Calculations on tantalum on the hafnium site adjacent to scandium on the hafnium site in monoclinic hafnium(IV) oxide (most stable geometry for each charge state) with HSEsol (remark: its two charges lie on unlike sites or axes; not checked against measurements) yield a (+/0) charge transition level above the VBM of 0.32 eV, a pressure coefficient of the (+1/0) transition level relative to the valence band maximum of 3 meV/GPa and a pressure coefficient of the (+1/0) transition level relative to the conduction band, as depth below the CBM of 8 meV/GPa.
Calculations on substitutional selenium adjacent to substitutional gold in diamond cubic elemental silicon (charge 0, spin 1/2, about Cs symmetry, nucleus: Si with 4 Si at 2.35 to 2.36 Å, 5.82 Å from the atom with the most spin, mean of 2 alike) with r2SCAN on HSE06 geometries (remark: sensitive to the k-mesh) yield a site spin magnetisation (Voronoi-cell integration) of 0.015 electrons.
With LAK on r2SCAN geometries, we obtain for an O atom (bonded to 3 In and 1 Ga; 3.06 Å from the defect) at an O vacancy (charge 0; the missing O was bonded to 3 In; nearest metals In at 1.7 Å, In at 1.9 Å, In at 2.0 Å, In at 3.6 Å and Zn at 3.7 Å) in amorphous oxide with a metal composition of In:Ga:Zn = 3:1:1 (remark: such values missed their lab check; a learned potential made the glass) a ¹⁷O quadrupolar coupling constant C_Q of -1.96 MHz.
Calculations on tungsten monocarbide (WC) in P-6m2, hexagonal (structure type WC, shear plane (11-22), shear direction [11-2-3], other σ_ij = 0) with r²SCAN yield an interatomic distance of the most elongated W-C neighbor pair at 17.5% applied shear strain of 2.278 Å, an interatomic distance of the most elongated W-C neighbor pair at 21% applied shear strain of 2.311 Å, an interatomic distance of the most elongated W-C neighbor pair at 24.5% applied shear strain of 2.352 Å, an interatomic distance of the most elongated W-C neighbor pair at 28% applied shear strain of 2.406 Å, an interatomic distance of the most elongated W-C neighbor pair at 29.8% applied shear strain of 2.435 Å and an interatomic distance of the most elongated W-C neighbor pair at 31.5% applied shear strain of 2.479 Å.
With HSE, we obtain for hafnium on the gallium site in AlGaSb2 in P-4m2, tetragonal (ordered alloy) (remark: this method missed its lab check on levels) a zero-phonon line for hole capture in charge state 0 of 0.79 eV, a reorganization energy for hole capture by the q = 0 defect of 0.07 eV, an emission maximum assuming radiative hole capture by a center of charge 0 of 0.72 eV and a luminescence band width at room temperature for capture of a hole by the defect with charge 0 of 0.14 eV.
Calculations on an In dangling bond (backed by two As and two O) near the Al2O3/In-terminated InAs(001) interface (1.0 Å into the InAs from interface 1, the upper cation-terminated (001) face of InAs against Al2O3, total charge 0, reaction: In• + H2O → In-OH + H) with LC-ωPBE (remark: one path at one site in one model; the released atom ends up bonded, not free; the end is hardly a minimum; the climb out of an intermediate well exceeds this barrier; more than one step, with one saddle converged; not checked against measurements) yield a reverse activation energy of 0.07 eV.
Calculations on an O atom (bonded to 3 In and 1 Zn; to 2 In and 2 Zn without the defect; 1.94 Å from the defect) at an O vacancy (charge +2; the missing O was bonded to 3 In and 1 Zn; nearest metals In at 2.0 Å, Zn at 2.4 Å, In at 2.5 Å, In at 2.6 Å and Zn at 3.2 Å) in amorphous indium zinc oxide with an atomic In:Zn ratio of 2:1 with r²SCAN (remark: such values missed their lab check; a learned potential made the glass) yield a ¹⁷O quadrupolar coupling constant C_Q of 2.87 MHz and an asymmetry parameter η of the electric field gradient tensor of 0.23.
Calculations on interstitial Co in Al8SbAs7 in F-43m (an ordered alloy) with DD-RSH-CAM (remark: this charge state isn't settled) yield a d_min(Co–Al), q = +1 of 2.57 Å.
With rev-vdW-DF2//r2SCAN+rVV10, we obtain for the reaction C2H5* + H* → C2H6(g) (recombinative desorption) at two top atoms that face each other across a trough (In-C2H5 and N-H) on otherwise clean (10-10)-oriented InN surface (cell cross-section 1.61 nm² parallel to the surface) (remark: r2SCAN+rVV10 missed its lab check on barriers) an activation energy from the start of the reaction path of 1.54 eV and a reverse barrier from the adsorbed products of 0.73 eV.
With PBEsol ΔSCF on r2SCAN+rVV10 geometries, we obtain for an N atom (bonded to C and Ta) of intact adsorbed Ta(NtBu)(NEt2)3 on clean (001)-oriented C54 TiSi2 surface (coverage 0.64 × 10¹⁴ cm⁻²) (remark: not checked against measurements; the thin slab distorts; the surface is metastable, as it has a lower form; partly dissociated, with a bond stretched by over 18%; at best metastable, as a reacted form is lower; a bond of the surface opens) a core-level N 1s binding-energy shift (relative to N bonded to C and Ta in gaseous Ta(NtBu)(NEt2)3, after adding the adsorbate-free surface's work function) of -0.82 eV.
With transition-state theory on r2SCAN+rVV10, we obtain for an adsorbed Pb monomer on ML 1T-PtS2 (remark: this method missed its lab check on barriers; may depend on the cell and k-mesh; only a scale, as the barrier is under 3 kT) a single-path hopping rate in the most favorable direction at 100 °C of 9.7e+10 s⁻¹, a single-path hopping rate in the most favorable direction at 250 °C of 2.2e+11 s⁻¹ and a single-path hopping rate in the most favorable direction at 400 °C of 3.5e+11 s⁻¹.
Calculations on an N vacancy plus H close to the interface between Al2O3 and the (0001) face of Al0.25Ga0.75N (d = 1.5 Å into Al0.25Ga0.75N, interface 1: Ga-polar Al0.25Ga0.75N(0001)/Al2O3) with r²SCAN (remark: one site in one model; includes a wider rearrangement of the stack; its depth differs with its charge; not checked against measurements) yield a binding energy with respect to atomic H (positive = exothermic binding), q = -1 → -1 of 2.29 eV and a binding energy with respect to atomic H (positive = exothermic binding), q = -2 → -2 of 2.82 eV.